Calculated properties

## inverse Heusler Mn2CoGe (#216), +1% uniaxial strain along [001], other dimensions held
PBEsol results
remark: doubtful
average distance from each atom to its closest neighbor: 2.454 Å
distance from cobalt to the closest atom in its first coordination shell: 2.454 Å
longest Co–neighbour distance in the first coordination sphere: 2.454 Å

## AlInO3 (R3c), -4.5% uniaxial strain along [11-20], other dimensions held
LDA results
average distance from each atom to its closest neighbor: 1.880 Å
distance from oxygen to the closest atom in its first coordination shell: 1.824 Å
longest O–neighbour distance in the first coordination sphere: 2.273 Å

## Sr2CuO4 (#139), +3% uniaxial strain along [001], other dimensions held
LDA results
average distance from each atom to its closest neighbor: 2.090 Å
distance from copper to the closest atom in its first coordination shell: 1.896 Å
longest Cu–neighbour distance in the first coordination sphere: 1.933 Å

## Nb2MoWS8, sheet, +1% biaxial strain in its plane
PBE results
average distance from each atom to its closest neighbor: 2.446 Å
thickness d from the bottommost to the topmost atom: 3.139 Å
distance from tungsten to the closest atom in its first coordination shell: 2.429 Å
longest W–neighbour distance in the first coordination sphere: 2.434 Å

## PbZnTe2 (#186), on the lattice of CdZnTe2
PBE results
average distance from each atom to its closest neighbor: 2.713 Å
average of the 4 shortest interatomic distances from the Pb site: 3.018 Å

## Ru4Ge3Si (#146), -1.5% biaxial strain in the (0001) plane, other dimensions held
PBE results
average distance from each atom to its closest neighbor: 2.438 Å
distance from silicon to the closest atom in its first coordination shell: 2.425 Å
longest Si–neighbour distance in the first coordination sphere: 2.440 Å

## Bi2Sb2S3Te3 (R3m), +3% biaxial strain in the (001) plane, other dimensions held
PBE+D3(BJ) results
average distance from each atom to its closest neighbor: 2.949 Å
distance from bismuth to the closest atom in its first coordination shell: 2.798 Å
longest Bi–neighbour distance in the first coordination sphere: 3.056 Å

## TiSiO4 (Cmmm), on the lattice of GeSiO4
PBE results
average distance from each atom to its closest neighbor: 1.804 Å
average of the 6 shortest interatomic distances from the Ti site: 1.925 Å

## Hf2Nb2MoC5 (#166), on the lattice of Ta2Nb2MoC5
PBE results
average distance from each atom to its closest neighbor: 2.219 Å
average of the 6 shortest interatomic distances from the Hf site: 2.265 Å

## Al3Ni2 (#123), on the lattice of Fe3Ni2
PBE results
average distance from each atom to its closest neighbor: 2.482 Å
average of the 12 shortest interatomic distances from the Al site: 2.555 Å

## WTiTe4, sheet
PBE results
average distance from each atom to its closest neighbor: 2.754 Å
thickness d from the bottommost to the topmost atom: 3.698 Å
lattice parameter a: 3.609 Å
b-axis lattice constant: 6.324 Å
average of the 6 shortest interatomic distances from the Ti site: 2.786 Å

## Nb2CrMnP2 (#31), +4.5% shear strain between [100] and [010]
PBEsol results
average distance from each atom to its closest neighbor: 2.357 Å
distance from manganese to the closest atom in its first coordination shell: 2.275 Å
longest Mn–neighbour distance in the first coordination sphere: 2.928 Å

## In4AlP4As (#44), on the lattice of Ga4AlP4As
PBEsol results
average distance from each atom to its closest neighbor: 2.356 Å
average of the 4 shortest interatomic distances from the In site: 2.401 Å

## BiInBr6, sheet, +1.2% biaxial strain in its plane
PBEsol results
average distance from each atom to its closest neighbor: 2.715 Å
thickness d from the bottommost to the topmost atom: 3.170 Å
distance from bromine to the closest atom in its first coordination shell: 2.692 Å
longest Br–neighbour distance in the first coordination sphere: 2.872 Å

## ZrVN2 (#47), +2.25% shear strain between [001] and [010]
PBE results
average distance from each atom to its closest neighbor: 2.205 Å
distance from zirconium to the closest atom in its first coordination shell: 2.205 Å
longest Zr–neighbour distance in the first coordination sphere: 2.222 Å

## NbTiSe3Te (P3m1), +1.5% biaxial strain in the (0001) plane, other dimensions held
r2SCAN+rVV10 results
average distance from each atom to its closest neighbor: 2.637 Å
distance from niobium to the closest atom in its first coordination shell: 2.599 Å
longest Nb–neighbour distance in the first coordination sphere: 2.815 Å

## In2Ga2Se3Te (#42), +1.8% shear strain between [010] and [001]
PBEsol results
average distance from each atom to its closest neighbor: 2.657 Å
distance from tellurium to the closest atom in its first coordination shell: 2.638 Å
longest Te–neighbour distance in the first coordination sphere: 2.638 Å

## Sm2CuO4 (I4/mmm), on the lattice of La2CuO4
PBEsol results
average distance from each atom to its closest neighbor: 2.188 Å
average of the 4 shortest interatomic distances from the Sm site: 2.343 Å

## WAsBr, sheet, -0.5% biaxial strain in its plane
PBEsol results
average distance from each atom to its closest neighbor: 2.582 Å
thickness d from the bottommost to the topmost atom: 3.952 Å
distance from tungsten to the closest atom in its first coordination shell: 2.562 Å
longest W–neighbour distance in the first coordination sphere: 3.081 Å

## WVSSe3, sheet
PBEsol results
average distance from each atom to its closest neighbor: 2.410 Å
thickness d from the bottommost to the topmost atom: 3.294 Å
lattice parameter a: 3.244 Å
b-axis lattice constant: 5.618 Å
average of the 6 shortest interatomic distances from the V site: 2.444 Å

## Fe3Al3Se4O4 (R3m), on the lattice of Fe3Al3S4O4
PBE results
average distance from each atom to its closest neighbor: 2.055 Å
average of the 4 shortest interatomic distances from the Se site: 2.404 Å

## MoSeTe (P-6m2), +2% biaxial strain in the (0001) plane, other dimensions held
rev-vdW-DF2 results
average distance from each atom to its closest neighbor: 2.640 Å
distance from tellurium to the closest atom in its first coordination shell: 2.724 Å
longest Te–neighbour distance in the first coordination sphere: 2.732 Å

## MoAg (#65), +1.6% biaxial strain in the (001) plane, other dimensions held
PBEsol results
average distance from each atom to its closest neighbor: 2.681 Å
distance from silver to the closest atom in its first coordination shell: 2.681 Å
longest Ag–neighbour distance in the first coordination sphere: 2.947 Å

## CrH2 (Fm-3m), on the lattice of VH2
PBE results
average distance from each atom to its closest neighbor: 1.823 Å
average of the 8 shortest interatomic distances from the Cr site: 1.823 Å

## HfCo2PdSi4 (#6), -2.25% biaxial strain in the (010) plane, other dimensions held
PBE results
average distance from each atom to its closest neighbor: 2.355 Å
distance from silicon to the closest atom in its first coordination shell: 2.260 Å
longest Si–neighbour distance in the first coordination sphere: 2.991 Å

## ZrTiSi4 (#22), +2.4% uniaxial strain along [100], other dimensions held
PBE results
average distance from each atom to its closest neighbor: 2.620 Å
distance from titanium to the closest atom in its first coordination shell: 2.654 Å
longest Ti–neighbour distance in the first coordination sphere: 3.313 Å

## YCuTe2 (P3m1), +2.4% biaxial strain in the (10-10) plane, other dimensions held
PBEsol results
average distance from each atom to its closest neighbor: 2.713 Å
distance from copper to the closest atom in its first coordination shell: 2.593 Å
longest Cu–neighbour distance in the first coordination sphere: 2.639 Å

## MgPb2Zn5Te8 (P3m1), on the lattice of MgCd2Zn5Te8
PBE results
average distance from each atom to its closest neighbor: 2.684 Å
average of the 4 shortest interatomic distances from the Pb site: 3.041 Å

## HfSiO4 (#109), on the lattice of HfTiO4
PBEsol results
average distance from each atom to its closest neighbor: 1.858 Å
average of the 6 shortest interatomic distances from the Si site: 1.917 Å

## ZnCuO2 (#123)
PBEsol results
average distance from each atom to its closest neighbor: 2.107 Å
lattice parameter a: 2.989 Å
lattice parameter c: 4.214 Å
average of the 6 shortest interatomic distances from the Cu site: 2.111 Å

## In3N2As (#44), +2% biaxial strain in the (001) plane, other dimensions held
PBEsol results
average distance from each atom to its closest neighbor: 2.265 Å
distance from arsenic to the closest atom in its first coordination shell: 2.604 Å
longest As–neighbour distance in the first coordination sphere: 2.649 Å

## CoNi3Ge2Si2 (#25), -3.6% uniaxial strain along [010], other dimensions held
r2SCAN results
average distance from each atom to its closest neighbor: 2.325 Å
distance from nickel to the closest atom in its first coordination shell: 2.256 Å
longest Ni–neighbour distance in the first coordination sphere: 2.667 Å